Simulation summary

r²SCAN+rVV10 predicts that monoclinic Ba3BiO6 (P21/c, no. 14) has a crystal density of 6.57 g cm⁻³, a signed distance to the hull of all other phases (positive above) of 76 meV atom⁻¹, a cohesive energy per atom of 4.83 eV/atom and a N(EF) of 0.40 per eV per atom.

DFT-r2SCAN gives rhombohedral yttrium orthoborate (YBO3) (R-3c, no. 167) a magnetization M of 0.00 Bohr magnetons per atom.